First-principles data

Within DFT (r2SCAN), Sr2TiO4 in P21/c is found to have an elastic stiffness C46 of -6.4 GPa.
rhombohedral MnPt₂Sn₄ in R-3m, #166 was studied in DFT (r2SCAN), where its elastic stiffness C11 equals 142 GPa, its elastic stiffness C12 equals 72.3 GPa, its elastic stiffness C13 equals 61.7 GPa, its elastic stiffness C33 equals 176 GPa, its elastic stiffness C44 equals 46.4 GPa and its elastic stiffness C14 equals 0.8 GPa.
monoclinic sodium permanganate in P2₁/c, #14 was studied in DFT (r2SCAN), where its elastic stiffness C44 equals 12.4 GPa, its elastic stiffness C55 equals 12.4 GPa, its elastic stiffness C66 equals 15.7 GPa, its elastic stiffness C15 equals -5.7 GPa, its elastic stiffness C25 equals -4.4 GPa and its elastic stiffness C35 equals 2.9 GPa.
CaLaY4 in C2/m was studied in DFT (r2SCAN), where its elastic stiffness C11 equals 71.3 GPa, its elastic stiffness C12 equals 14.3 GPa, its elastic stiffness C13 equals 11.2 GPa, its elastic stiffness C22 equals 63.3 GPa, its elastic stiffness C23 equals 22.5 GPa and its elastic stiffness C33 equals 63.6 GPa.
Within r2SCAN+rVV10, monoclinic SbP₅ in Cm, #8 is found to have an elastic stiffness C11 of 43.4 GPa, an elastic stiffness C12 of 34.5 GPa, an elastic stiffness C13 of 4.6 GPa, an elastic stiffness C22 of 158 GPa, an elastic stiffness C23 of 9.2 GPa and an elastic stiffness C33 of 15.5 GPa.
Within DFT (r2SCAN), hexagonal LaY₂Co₆ in P6/mmm, #191 is found to have an elastic stiffness C11 of 181 GPa, an elastic stiffness C12 of 103 GPa, an elastic stiffness C13 of 47.1 GPa, an elastic stiffness C33 of 148 GPa and an elastic stiffness C44 of 41.0 GPa.
triclinic C₁₀H₈ClN₃O₂Zn in P-1, #2 was studied in r2SCAN+rVV10, where its elastic stiffness C44 equals 8.5 GPa, its elastic stiffness C55 equals 7.2 GPa, its elastic stiffness C66 equals 3.9 GPa, its elastic stiffness C14 equals 0.2 GPa, its elastic stiffness C15 equals 0.2 GPa and its elastic stiffness C16 equals -0.2 GPa.
hexagonal Co₃Al₉Si in P6₃/mmc, #194 was studied in DFT (r2SCAN), where its elastic stiffness C11 equals 254 GPa, its elastic stiffness C12 equals 103 GPa, its elastic stiffness C13 equals 64.4 GPa, its elastic stiffness C33 equals 292 GPa and its elastic stiffness C44 equals 85.7 GPa.
Within DFT (r2SCAN), rhombohedral ZnPdF₆ in R-3, #148 is found to have an elastic stiffness C15 of -2.8 GPa.
cubic HfNbMoIr in F-43m, #216 was studied in DFT (r2SCAN), where its elastic stiffness C11 equals 426 GPa, its elastic stiffness C12 equals 130 GPa and its elastic stiffness C44 equals 87.0 GPa.
tetragonal tungsten dioxide in P4₂/mnm, #136 was studied in r2SCAN+U, where its elastic stiffness C11 equals 305 GPa, its elastic stiffness C12 equals 233 GPa, its elastic stiffness C13 equals 198 GPa, its elastic stiffness C33 equals 511 GPa, its elastic stiffness C44 equals 90.1 GPa and its elastic stiffness C66 equals 246 GPa.
orthorhombic Hf₃SnC in Cmcm, #63 was studied in DFT (r2SCAN), where its elastic stiffness C44 equals 92.2 GPa, its elastic stiffness C55 equals 107 GPa and its elastic stiffness C66 equals 112 GPa.